1. Ac2NTeI (space group C2/m): PBEsol mean electron mass 0.31 m_e
2. YLuPAsO8 (space group I-4m2): TASK calculated band gap 6.25 eV
3. CoGaGe (space group F-43m): OFR2 volume 14.4 Å³/atom
4. PbGe (space group C2/m), at 2 GPa: LAK density of states within about 0.2 eV of the Fermi level 0.100 states/eV per atom